First-principles data

Formula	Space group	System	experiment	Method	Result
Ba3AsN	P6_3/mmc	-	-	hybrid DFT (HSE06)	theoretical band-gap energy 1.53 eV
K2Zn(N3)4	I-42m	-	-	hybrid DFT (HSE06)	theoretical direct gap Eg^dir 5.11 eV
RbGaF4	P4/mbm	-	-	the Bethe-Salpeter equation (on r2SCAN's bands)	lowest singlet exciton binding energy from the Bethe–Salpeter equation 1.718 eV; splitting between the lowest singlet and the lowest bright exciton 392 meV; total oscillator strength of the first bright excitonic transition 2.57 per nm³; oscillator strength of the first bright exciton along its strongest polarization direction 3.9 per nm³; E(S1) − E(T1) 250.7 meV
BaSrTiSnO6	F-43m	-	-	hybrid DFT (HSE06)	theoretical band-gap energy 4.80 eV
Be2GeO4	P-1	temperature: 300, bands: hse06, carriers: electrons, doping: 19	-	derived from HSE06 and from r2SCAN's bands fitted to HSE06's (with spin-orbit coupling)	theoretical band gap with SOC 5.50 eV
antimony sulfochloride	Pm	-	-	hybrid DFT (HSE06)	theoretical band-gap energy 2.67 eV
α-antimony telluride	-	-	density = 6.49 g/cm³, cohesive energy = 2.53 eV per atom (heats of formation)	r2SCAN+rVV10	calculated density 6.33 g/cm3; energy above the lowest-energy combination of other phases -36 meV per atom; cohesive energy 2.75 eV/atom
SrSiP2	I-42d	-	-	DFT (LDA)	TDDFT absorption depth at 30.4 nm 57.4 nm; TDDFT absorption depth at 58.4 nm 19.5 nm; reflectivity at 30.4 nm (TDDFT) 0.52 %; reflectivity at 58.4 nm (TDDFT) 4.0 %; absorption length ratio L_abs(30.4 nm)/L_abs(58.4 nm) 2.9
SrAu	Pm-3m	wavelength: 633, thickness: 10	-	PBEsol, from the optical spectrum	Drude plasma frequency 6.19 eV
YAu2	I4/mmm	-	-	DFT (r2SCAN)	V/N 20.9 Å³ per atom
Rh2GeAs	Pmn21	-	-	isotropic Eliashberg theory in r2SCAN	superconducting critical temperature Tc from the isotropic Eliashberg equations 0.0 K
Be4ON2	Fd-3m	-	-	DFT (r2SCAN)	TDDFT absorption depth at 30.4 nm 23.5 nm; TDDFT absorption depth at 58.4 nm 6.6 nm; reflectivity at 30.4 nm (TDDFT) 1.47 %; reflectivity at 58.4 nm (TDDFT) 29.1 %